Simulation summary

Calculations on Br5 Cl1 Cs2 Os1 (I4mm) with DFT-HSE06 yield a calculated smallest direct band-gap energy E$_{g}$,dir of 1.48 eV.

With DFT-r2SCAN, we obtain for Zn7(SO4)2(OH)10 (P-1) a calculated smallest direct band-gap energy E$_{g}$,dir of 3.72 eV.

With DFT-HSE06, we obtain for C$_{12}$H$_{15}$NO$_{5}$ (P2$_{1}$) a calculated smallest direct band-gap energy E$_{g}$,dir of 3.54 eV and a calculated SOC-corrected band gap of 3.51 eV.

Calculations on NaIn2WF8 (C2/m) with DFT-HSE06 yield a calculated smallest direct band-gap energy E$_{g}$,dir of 1.00 eV.

Calculations on C$_{18}$H$_{13}$N$_{5}$ (P$\bar{1}$) with DFT-HSE06 yield a calculated smallest direct band-gap energy E$_{g}$,dir of 1.48 eV and a calculated SOC-corrected band gap of 1.49 eV.

Calculations on C$_{18}$H$_{10}$Cl$_{2}$ (P$\bar{1}$) with DFT-HSE06 yield a calculated smallest direct band-gap energy E$_{g}$,dir of 1.72 eV and a calculated SOC-corrected band gap of 1.69 eV.

With DFT-HSE06, we obtain for Al1 S8 W4 (F$\bar{4}$3m) a calculated smallest direct band-gap energy E$_{g}$,dir of 0.67 eV.

Calculations on C$_{8}$H$_{9}$NO (P$\bar{1}$) with DFT-HSE06 yield a calculated smallest direct band-gap energy E$_{g}$,dir of 4.43 eV and a calculated SOC-corrected band gap of 4.39 eV.

Calculations on InPaI6 (C2/m) with DFT-HSE06 yield a calculated smallest direct band-gap energy E$_{g}$,dir of 1.80 eV, a calculated SOC-corrected band gap of 1.53 eV and a calculated min. direct gap (incl. SOC) of 1.63 eV.

With DFT-HSE06, we obtain for Ag2 Cs3 H6 Na1 (P$\bar{3}$m1) a calculated smallest direct band-gap energy E$_{g}$,dir of 3.12 eV and a calculated SOC-corrected band gap of 2.81 eV.

Calculations on Y$_{3}$Fe$_{4}$CmO$_{12}$ (Pm) with r2SCAN+U yield a calculated smallest direct band-gap energy E$_{g}$,dir of 2.53 eV and a calculated SOC-corrected band gap of 2.02 eV.

With DFT-HSE06, we obtain for breathing pyrochlore LiInCr$_{4}$O$_{8}$ a calculated smallest direct band-gap energy E$_{g}$,dir of 4.11 eV.